Computed values

1. Si, point defect Ta_i, charge +2, spin 3/2, about Td symmetry, nucleus: Si with 4 Si at 2.35 to 2.36 Å, 9.73 Å from the atom with the most spin, mean of 12 alike: DD-PBE0 on HSE06 geometries (remark: sensitive to the k-mesh) local spin population from Voronoi analysis 0.004 electrons